Calculated properties

Calculations on GaLaSr2O5 in Fmmm with DFT-r2SCAN yield a highest polar LO phonon frequency of 740 1/cm.

Calculations on CaFeSnP3O12 in R3c with r2SCAN+U and HSE06 yield a highest polar LO phonon frequency of 1267 1/cm.

Calculations on vacancy-ordered double perovskite cesium hexabromostannate(IV) in Fm-3m with r2SCAN and r2SCAN+rVV10 yield a highest polar LO phonon frequency of 229 1/cm.

With DFT-r2SCAN, we obtain for RhYCa3O6 in R-3c a highest polar LO phonon frequency of 638 1/cm.

Calculations on InP4N7 in Pmn2_1 with DFT-r2SCAN yield a highest polar LO phonon frequency of 1358 1/cm.

Calculations on ThCuKS3 in Cmcm with DFT-r2SCAN yield a highest polar LO phonon frequency of 329 1/cm.

With r2SCAN and r2SCAN+rVV10, we obtain for HgP2 in P6_3/mmc a highest polar LO phonon frequency of 59 1/cm.

Calculations on ScNiAg2F7 in Imm2 with r2SCAN+U and HSE06 yield a highest polar LO phonon frequency of 593 1/cm.

With r2SCAN+U and HSE06, we obtain for FeCo3Se4 in Cm a highest polar LO phonon frequency of 274 1/cm.

Calculations on LiAlB2O5 in C2/c with DFT-r2SCAN yield a highest polar LO phonon frequency of 1563 1/cm.

Calculations on VLi6Cl8 in Fm-3m with r2SCAN+U and HSE06 yield a highest polar LO phonon frequency of 372 1/cm.

With r2SCAN and r2SCAN+rVV10, we obtain for GaSe2 in P-1 a highest polar LO phonon frequency of 309 1/cm.

With r2SCAN+U and HSE06, we obtain for MoMnF5 in C2/c a highest polar LO phonon frequency of 657 1/cm.

Calculations on A-type dipraseodymium trioxide in P-3m1 with DFT-r2SCAN yield a highest polar LO phonon frequency of 582 1/cm.

With DFT-r2SCAN, we obtain for Sn7Ti3O20 in Cmmm a highest polar LO phonon frequency of 766 1/cm.

With r2SCAN+U and HSE06, we obtain for Ni2Li3SbO6 in C2/m a highest polar LO phonon frequency of 690 1/cm.